Calculated properties

Calculations on cubic Y4O (space group Pm-3m) with r²SCAN yield an electric field gradient Vzz at O of -1.13 ×10²¹ V/m², an oxygen electric field gradient (EFG) asymmetry parameter of 0.00, an O quadrupolar coupling magnitude of 0.697 MHz and a frequency of the uppermost O NQR line of 0.209 MHz.
With r²SCAN, we obtain for monoclinic Al2UO6 (space group C2/m) an electric field gradient Vzz at Al of -2.22 ×10²¹ V/m², an aluminum electric field gradient (EFG) asymmetry parameter of 0.51, an Al quadrupolar coupling magnitude of 7.86 MHz, a frequency of the uppermost Al NQR line of 2.25 MHz, an electric field gradient Vzz at U of -57.7 ×10²¹ V/m² and a uranium electric field gradient (EFG) asymmetry parameter of 0.89.
Calculations on cubic Co4SnS8 (space group F-43m) with r²SCAN yield an electric field gradient Vzz at Co of -1.23 ×10²¹ V/m², a cobalt electric field gradient (EFG) asymmetry parameter of 0.00, a Co quadrupolar coupling magnitude of 12.5 MHz, a frequency of the uppermost Co NQR line of 2.67 MHz and an electric field gradient Vzz at Sn of 0.00 ×10²¹ V/m².
Calculations on monoclinic CsTlSiTe2S (space group C2/m) with r2SCAN+rVV10 yield an electric field gradient Vzz at Cs of 4.74 ×10²¹ V/m², a cesium electric field gradient (EFG) asymmetry parameter of 0.27, a Cs quadrupolar coupling magnitude of 0.393 MHz, a frequency of the uppermost Cs NQR line of 0.084 MHz, an electric field gradient Vzz at Tl of -10.7 ×10²¹ V/m² and a thallium electric field gradient (EFG) asymmetry parameter of 0.80.
Calculations on monoclinic RbAg2Ca2F7 (space group C2/m) with r²SCAN yield an electric field gradient Vzz at Ca of -1.64 ×10²¹ V/m², a calcium electric field gradient (EFG) asymmetry parameter of 0.99, a Ca quadrupolar coupling magnitude of 1.62 MHz and a frequency of the uppermost Ca NQR line of 0.310 MHz.
With r2SCAN+rVV10, we obtain for monoclinic C12H8N2O6U (space group Cc) an electric field gradient Vzz at U of 105 ×10²¹ V/m² and a uranium electric field gradient (EFG) asymmetry parameter of 0.22.
With r2SCAN+U, we obtain for tetragonal PbAcCu2F8 (space group I-4) an electric field gradient Vzz at Pb of -0.76 ×10²¹ V/m², a lead electric field gradient (EFG) asymmetry parameter of 0.00, an electric field gradient Vzz at Ac of -11.5 ×10²¹ V/m² and an actinium electric field gradient (EFG) asymmetry parameter of 0.00.
Calculations on tetragonal YMnRhGe2 (space group I-4m2) with r²SCAN yield an electric field gradient Vzz at Rh of 2.02 ×10²¹ V/m², a rhodium electric field gradient (EFG) asymmetry parameter of 0.22, an electric field gradient Vzz at Ge of 5.55 ×10²¹ V/m², a germanium electric field gradient (EFG) asymmetry parameter of 0.90, a Ge quadrupolar coupling magnitude of 26.3 MHz and a frequency of the uppermost Ge NQR line of 4.08 MHz.
With r²SCAN, we obtain for monoclinic La2Pd2Zn3 (space group C2/m) an electric field gradient Vzz at La of -7.64 ×10²¹ V/m², a lanthanum electric field gradient (EFG) asymmetry parameter of 0.76, a La quadrupolar coupling magnitude of 38.1 MHz, a frequency of the uppermost La NQR line of 7.66 MHz, an electric field gradient Vzz at Pd of 14.1 ×10²¹ V/m² and a palladium electric field gradient (EFG) asymmetry parameter of 0.43.
Calculations on monoclinic Mn(NH2)2F2 (space group C2/m) with r2SCAN+rVV10 yield an electric field gradient Vzz at Mn of 3.65 ×10²¹ V/m², a manganese electric field gradient (EFG) asymmetry parameter of 0.08, a Mn quadrupolar coupling magnitude of 29.1 MHz, a frequency of the uppermost Mn NQR line of 8.72 MHz, an electric field gradient Vzz at N of -2.54 ×10²¹ V/m² and a nitrogen electric field gradient (EFG) asymmetry parameter of 0.81.
With r²SCAN, we obtain for rhombohedral Ba2YBiO6 (space group R-3) an electric field gradient Vzz at Bi of 0.85 ×10²¹ V/m², a bismuth electric field gradient (EFG) asymmetry parameter of 0.00, a Bi quadrupolar coupling magnitude of 8.67 MHz, a frequency of the uppermost Bi NQR line of 1.45 MHz, an electric field gradient Vzz at O of 8.00 ×10²¹ V/m² and an oxygen electric field gradient (EFG) asymmetry parameter of 0.09.
Calculations on monoclinic Li6AlSb3 (space group P21/m) with r²SCAN yield an electric field gradient Vzz at Al of 5.20 ×10²¹ V/m², an aluminum electric field gradient (EFG) asymmetry parameter of 0.14, an Al quadrupolar coupling magnitude of 18.4 MHz and a frequency of the uppermost Al NQR line of 5.51 MHz.